GGA-PBEsol gives Li3Co2ZnO6 (C2/m) (remark: doubtful) a density of states within about 0.4 eV of the Fermi level of 0.378 states/eV per atom and a spin polarisation near the Fermi level of -55.83 %.